Calculated properties

MACE-MPA-0 (machine-learned potential) gives a neutral C interstitial in TaRhNi2 (space group Amm2) (32-atom cell, from the pure elements) a formation energy of 0.9 eV. MACE-MPA-0 (machine-learned potential) predicts that a neutral Pd interstitial in Ba6Pt2PdAu (space group R3) (30-atom cell, from the pure elements) has a formation energy of -0.5 eV. PBEsol+D3(BJ) gives a neutral Al-site vacancy (V(Al)) in a sheet of AlNaP2Se6 (40-site supercell, all Δμ = 0 relative to the elemental phases) (remark: doubtful: it includes the strain energy of another functional's geometry) a formation energy of 5.2 eV. DFT (PBEsol) gives a neutral Bi-site vacancy (V(Bi)) in AcBiK2Se4 (space group P2/m) (32-site supercell, all Δμ = 0 relative to the elemental phases) a formation energy of 5.0 eV. r2SCAN+rVV10 predicts that a neutral Al-site vacancy (V(Al)) (site 2 of 3) in Al3In3N5P (space group Cm) (36-site supercell, all Δμ = 0 relative to the elemental phases) (remark: doubtful: it includes the strain energy of another functional's geometry) has a formation energy of 5.6 eV. SevenNet-l3i5 (machine-learned potential) predicts that a neutral O-site vacancy (V(O)) in Ba4Cu3O6Se (space group Im-3m) (28-site supercell, all Δμ = 0 relative to the elemental phases) has a formation energy of 2.0 eV. r2SCAN+rVV10 predicts that a neutral O-site vacancy (V(O)) (next to 2 Ga and 2 Mg) in AlGa3Mg2O8 (space group C2/m) (28-site supercell, all Δμ = 0 relative to the elemental phases) has a formation energy of 5.6 eV. r2SCAN meta-GGA predicts that a neutral Mo vacancy (next to 6 Al and 8 Mo) in Mo4Al3 (space group I4/mmm) (35-atom cell, Al-rich) has a formation energy of 2.8 eV. PET-OMat-S (machine-learned potential) predicts that a neutral Nb vacancy in NbAu2Zn3 (space group P4/mmm) (24-atom cell, from the pure elements) has a formation energy of 1.7 eV. DFT (PBEsol) gives a neutral Pb-site vacancy (V(Pb)) in K2PbSe4Zr (space group P2/m) (32-site supercell, all Δμ = 0 relative to the elemental phases) a formation energy of 2.6 eV. optB88-vdW gives a neutral Se-site vacancy (V(Se)) (site 4 of 4) in Mo2NbSe8W (space group Imm2) (24-site supercell, all Δμ = 0 relative to the elemental phases) (remark: doubtful: it includes the strain energy of another functional's geometry) a formation energy of 2.6 eV. r2SCAN meta-GGA predicts that a neutral Mo-site vacancy (V(Mo)) in Al6MoZr (space group P4/mmm) (32-site supercell, all Δμ = 0 relative to the elemental phases) has a formation energy of 1.6 eV.